Simulation summary

Crystal	Space group	Theory	Remark	E_f [eV atom⁻¹]
Ti3Cu2AgS8	R-3m	DFT (LDA)	doubtful: it includes the strain energy of another functional's geometry	-1.0
Sc2Sb	P4/nmm	DFT-PBEsol	-	-0.8